Calculated properties

transition-state theory on HSE06-D3(BJ)//r2SCAN+rVV10 predicts that the reaction Ru(cymene)(chd) → Ru(cymene)* + chd (Ru(cymene)(chd) = (1,3-cyclohexadiene)(p-cymene)ruthenium) on Si(100)-(2×1), with one H on each dimer atom (1.18 nm² cell, gas at 10 Pa) (remark: r2SCAN+rVV10 missed its lab check on sticking probabilities; a lower path may exist; crowded by its periodic images) has an Arrhenius activation energy E_a with the adsorbed state as initial state, T = 250 °C of 1.60 eV, a base-10 logarithm of the unimolecular rate constant from the adsorbed state in s⁻¹ at 250 °C of -2.4 and a log10 of the reaction probability per surface collision at 250 °C of -12.8.
transition-state theory on ωB97M-V//r2SCAN+rVV10 predicts that the reaction O-H* + PH3 → O-PH2* + H2 on amorphous HfO2 surface with an OH density of 6.7 nm⁻² (1.19 nm² cell, gas at 10 Pa) (remark: r2SCAN+rVV10 missed its lab check on sticking probabilities; a lower path may exist; one patch of a glass that a learned potential made; with estimated vibrations) has an Arrhenius activation energy E_a with the adsorbed state as initial state, T = 250 °C of 2.57 eV, a base-10 logarithm of the unimolecular rate constant from the adsorbed state in s⁻¹ at 250 °C of -13.2, a common logarithm of the rate coefficient for the reverse process (per second) at 250 °C of -5.3 and a log10 of the reaction probability per surface collision at 250 °C of -23.4.
transition-state theory on optB88-vdW//r2SCAN+rVV10 predicts that the reaction HfI4 → HfI3* + I* at a full inhibitor layer of acetic acid (bound by AcOH → C2H3O2* + ½ H2; 7.6 per nm²) on bare (0001) face of ruthenium (1.57 nm² cell, gas at 10 Pa) (remark: not checked against measurements; from a constrained structure, not a true saddle; the inhibitors move aside, over an unknown barrier; the top may be a constrained point on the way into the layer; with estimated vibrations) has an Arrhenius activation energy E_a with the adsorbed state as initial state, T = 250 °C of 1.29 eV, a base-10 logarithm of the unimolecular rate constant from the adsorbed state in s⁻¹ at 250 °C of 0.6, a common logarithm of the rate coefficient for the reverse process (per second) at 250 °C of -3.7 and a log10 of the reaction probability per surface collision at 250 °C of -12.2.
transition-state theory on HSE06-D3(BJ)//r2SCAN+rVV10 predicts that the reaction O-H* + HfCl4 → O-HfCl3* + HCl at a full inhibitor layer of (dimethylamino)trimethylsilane (bound by SiMe3(NMe2) + H* → SiC3H9* + C2H7N; 0.7 per nm²) on methylated amorphous SiO2 as a model for SiOCH, with 2.8 Si–CH3 nm⁻² and 1.4 OH nm⁻² (1.45 nm² cell, gas at 10 Pa) (remark: not checked against measurements; one patch of a glass that a learned potential made; the slab may have a lower form; with estimated vibrations) has an Arrhenius activation energy E_a with the adsorbed state as initial state, T = 250 °C of 0.64 eV, a base-10 logarithm of the unimolecular rate constant from the adsorbed state in s⁻¹ at 250 °C of 6.5, a common logarithm of the rate coefficient for the reverse process (per second) at 250 °C of 9.1, an Arrhenius desorption energy E_des of the gaseous product, T = 250 °C of 0.24 eV, a log10 of the rate coefficient for desorption of the gaseous product in s⁻¹ at 250 °C of 11.7 and a log10 of the reaction probability per surface collision at 250 °C of -5.0.
transition-state theory on r2SCAN+rVV10 gives the reaction Ru(EtCp)2 → C14H17Ru* + H* (by C-H scission; Ru(EtCp)2 = bis(ethylcyclopentadienyl)ruthenium) at a full inhibitor layer of ethanol (bound by EtOH → C2H5O* + ½ H2; 5.9 per nm²) on bare (110) face of molybdenum (1.54 nm² cell, gas at 10 Pa) (remark: not checked against measurements; an unconfirmed saddle; with estimated vibrations) an Arrhenius activation energy E_a with the adsorbed state as initial state, T = 250 °C of 1.02 eV, a lg(A/s⁻¹) for the forward reaction of the adsorbed reactant, T = 250 °C of 12.9, a base-10 logarithm of the unimolecular rate constant from the adsorbed state in s⁻¹ at 250 °C of 3.1, a common logarithm of the rate coefficient for the reverse process (per second) at 250 °C of 3.5 and a log10 of the reaction probability per surface collision at 250 °C of -9.6.
transition-state theory on ωB97M-V//r2SCAN+rVV10 gives the reaction N-H* + Hf(NMe2)4 → N-Hf(NMe2)3* + HNMe2 (Hf(NMe2)4 = tetrakis(dimethylamido)hafnium) at a full inhibitor layer of benzotriazole (bound by benzotriazole + NH2* → C6H4N3* + NH3; 3.4 per nm²), less one molecule per cell, on amorphous Si3N4 with 4.3×10¹⁴ cm⁻² NH2 and 4.3×10¹⁴ cm⁻² NH (1.16 nm² cell, gas at 10 Pa) (remark: not checked against measurements; its edge-sharing tetrahedra may be unusually reactive; one patch of a glass that a learned potential made; the slab has a lower form; with estimated vibrations) an Arrhenius activation energy E_a with the adsorbed state as initial state, T = 250 °C of 1.44 eV, a base-10 logarithm of the unimolecular rate constant from the adsorbed state in s⁻¹ at 250 °C of -5.4, a common logarithm of the rate coefficient for the reverse process (per second) at 250 °C of 11.1 and a log10 of the reaction probability per surface collision at 250 °C of -13.5.
transition-state theory on optB88-vdW//r2SCAN+rVV10 gives the reaction Hf(NMe2)4 → C8H23HfN4* + H* (by C-H scission; Hf(NMe2)4 = tetrakis(dimethylamido)hafnium) at a full inhibitor layer of HCOOH (bound by HCOOH → CHO2* + ½ H2; 7.4 per nm²), less one molecule per cell, on bare W(110) (1.48 nm² cell, gas at 10 Pa) (remark: not checked against measurements; with estimated vibrations) an Arrhenius activation energy E_a with the adsorbed state as initial state, T = 250 °C of 0.94 eV, a base-10 logarithm of the unimolecular rate constant from the adsorbed state in s⁻¹ at 250 °C of -0.5, a common logarithm of the rate coefficient for the reverse process (per second) at 250 °C of 10.3 and a log10 of the reaction probability per surface collision at 250 °C of -10.6.
transition-state theory on HSE06-D3(BJ)//r2SCAN+rVV10 gives the reaction O-H* + MoOF4 → O-MoOF3* + HF at a full inhibitor layer of acetylacetone (enol) (bound by Hacac + OH* → C5H7O2* + H2O; 3.6 per nm²), less one molecule per cell, on amorphous Al2O3 surface with an OH density of 7.2 nm⁻² (1.11 nm² cell, gas at 10 Pa) (remark: not checked against measurements; from a constrained structure, not a true saddle; one patch of a glass that a learned potential made; the slab has a lower form; the top may be a constrained point on the way into the layer; with estimated vibrations) an Arrhenius activation energy E_a with the adsorbed state as initial state, T = 400 °C of 0.76 eV, a base-10 logarithm of the unimolecular rate constant from the adsorbed state in s⁻¹ at 400 °C of 7.6, a common logarithm of the rate coefficient for the reverse process (per second) at 400 °C of 4.5 and a log10 of the reaction probability per surface collision at 400 °C of -2.3.
transition-state theory on r2SCAN+rVV10 predicts that the reaction MoCl5 → MoCl4* + Cl* at a full inhibitor layer of aniline (bound by aniline → C6H6N* + ½ H2; 4.5 per nm²), less one molecule per cell, on TiN (100), bare (1.78 nm² cell, gas at 10 Pa) (remark: not checked against measurements; from a constrained structure, not a true saddle; the adsorbed precursor is ionized, so this holds only at about one per cell; the top may be a constrained point on the way into the layer; with estimated vibrations) has an Arrhenius activation energy E_a with the adsorbed state as initial state, T = 400 °C of 0.35 eV, a lg(A/s⁻¹) for the forward reaction of the adsorbed reactant, T = 400 °C of 12.2 and a base-10 logarithm of the unimolecular rate constant from the adsorbed state in s⁻¹ at 400 °C of 9.6.
transition-state theory on ωB97M-V//r2SCAN+rVV10 predicts that the reaction O-H* + butanal → O-(butanal·H)* on amorphous MoO3 with 4.1 × 10¹⁴ OH/cm² (model of Mo native oxide) (1.46 nm² cell, gas at 10 Pa) (remark: r2SCAN+rVV10 missed its lab check on sticking probabilities; an upper limit; from a constrained structure, not a true saddle; one patch of a glass that a learned potential made; with estimated vibrations) has an Arrhenius activation energy E_a with the adsorbed state as initial state, T = 250 °C of 0.77 eV, a base-10 logarithm of the unimolecular rate constant from the adsorbed state in s⁻¹ at 250 °C of 4.4, a common logarithm of the rate coefficient for the reverse process (per second) at 250 °C of 5.3 and a log₁₀ of the forward reaction rate per surface site (s⁻¹) at 250 °C, back reaction ignored of -0.4.
transition-state theory on optB88-vdW//r2SCAN+rVV10 predicts that the reaction [C6H6N]* + MoCl5 → Cl* + [C6H6N]MoCl4 at a full inhibitor layer of aniline (bound by aniline + OH* → C6H6N* + H2O; 2.7 per nm²) on amorphous TiO2 surface with an OH density of 4.1 nm⁻² (1.46 nm² cell, gas at 10 Pa) (remark: not checked against measurements; from a constrained structure, not a true saddle; its electronic state is in doubt; one patch of a glass that a learned potential made; the products lie above the transition state; with estimated vibrations) has an Arrhenius activation energy E_a with the adsorbed state as initial state, T = 400 °C of 0.14 eV and a base-10 logarithm of the unimolecular rate constant from the adsorbed state in s⁻¹ at 400 °C of 12.1.
transition-state theory on optB88-vdW//r2SCAN+rVV10 gives the reaction [C4H9S]* + HfCp2Cl2 → Cl* + [C4H9S]Hf(C5H5)2Cl (HfCp2Cl2 = dichlorobis(cyclopentadienyl)hafnium) at a full inhibitor layer of butanethiol (bound by BuSH → C4H9S* + ½ H2; 6.1 per nm²) on bare (111) face of copper (1.48 nm² cell, gas at 10 Pa) (remark: not checked against measurements; a structure isn't fully relaxed; an inhibitor lifts off the surface, over an unknown barrier; from a constrained structure, not a true saddle; its electronic state is in doubt; with estimated vibrations) an Arrhenius activation energy E_a with the adsorbed state as initial state, T = 250 °C of 2.67 eV, a base-10 logarithm of the unimolecular rate constant from the adsorbed state in s⁻¹ at 250 °C of -13.1 and a log10 of the reaction probability per surface collision at 250 °C of -25.6.
transition-state theory on optB88-vdW//r2SCAN+rVV10 gives the reaction O-H* + Ru(tmm)(CO)3 → O-Ru(CO)3(tmm·H)* (Ru(tmm)(CO)3 = tricarbonyl(trimethylenemethane)ruthenium) on amorphous Ta2O5 surface with an OH density of 4.7 nm⁻² (1.27 nm² cell, gas at 10 Pa) (remark: r2SCAN+rVV10 missed its lab check on sticking probabilities; a lower path may exist; one patch of a glass that a learned potential made; the slab has a lower form) an Arrhenius activation energy E_a with the adsorbed state as initial state, T = 250 °C of 1.00 eV, a base-10 logarithm of the unimolecular rate constant from the adsorbed state in s⁻¹ at 250 °C of 3.2, a common logarithm of the rate coefficient for the reverse process (per second) at 250 °C of 4.1 and a log₁₀ of the forward reaction rate per surface site (s⁻¹) at 250 °C, back reaction ignored of -0.9.